Simulation summary

| Crystal | Space group | System | Method | Result |
|---|---|---|---|---|
| Ir6WZr | P-6m2 | - | DFT (PBEsol) | C33 677.9 GPa; C44 173.9 GPa; Voigt-Reuss-Hill Poisson ratio ν_VRH 0.257; longitudinal wave velocity of the polycrystalline aggregate 5.468 km/s; speed of sound (shear waves, polycrystal) 3.128 km/s; θD from the mean sound velocity 422.0 K |
| TaRu2Cu | I-4m2 | on the lattice of TaRu2Pt | DFT (PBEsol) | DOS within ~0.2 eV of EF 1.446 states/eV per atom; average vF 1.970 10⁵ m/s; spin polarization ratio near the Fermi energy 2.49 %; maximum site-projected spin moment 0.092 μB; ħω_p (directional average) 3.703 eV; in-plane Drude plasma frequency 3.910 eV |
| kotulskite (palladium monotelluride) | P63/mmc | under uniaxial strain of -1.5% in the [0001] direction | PET-OMat-S (machine-learned potential) | frequency of the lowest Γ-point optical mode (negative values denote imaginary frequencies) 65.01 cm⁻¹ |
| RbCsTeF4Br2 | I-4m2 | - | DFT-LDA | mean clamped-ion dielectric constant 2.900; n∞ (orientational average) 1.703; birefringence Δn (ne − no) 0.435 |
| YPdZnGa2 | I-4m2 | - | HSE06 hybrid DFT | DOS within ~0.2 eV of EF 0.408 states/eV per atom |
| ordered Ba0.5Sr0.5FeO3 | Fm-3m | - | r2SCAN meta-GGA | ΔEf -2.23 eV/atom |
| Ga4Co3Mn | P4/mmm | under uniaxial strain of +1% in the [001] direction | r2SCAN meta-GGA | a-axis lattice constant 2.866 Å; c 11.81 Å; D_calc 8.742 g/cm^3; mean nearest-neighbour distance 2.484 Å; shortest Ga nearest-neighbour distance 2.458 Å; longest Ga bond length in the first coordination shell 2.866 Å |
| Be2Si2PBi3 | C2 | - | PET-OMat-S (machine-learned potential) | ΔEf 0.20 eV/atom |
| SrAlPt2Sn | I-4m2 | - | r2SCAN meta-GGA | ρλ along the c-axis 25.38 10⁻¹⁶ Ω m² |
| CH3Cl | Cmc21 | P = 6 GPa | HSE06+D3 | cell volume per atom 9.0 Å³/atom |
| ordered Zn0.25Hg0.75S | Amm2 | - | mBJ | calculated Eg 1.13 eV |
| TiZrSnC | P-6m2 | - | PET-OMAD-S (machine-learned potential) | frequency of the lowest Γ-point optical mode (negative values denote imaginary frequencies) 63.90 cm⁻¹ |